Computed values

LiCoSO5H (P21/c)
functional: r2SCAN+U
mean Bader charge (Li): 0.91 e
mean Bader charge (Co): 1.46 e
mean Bader charge (H): 0.60 e
mean Bader charge (S): 4.09 e
mean Bader charge (O): -1.41 e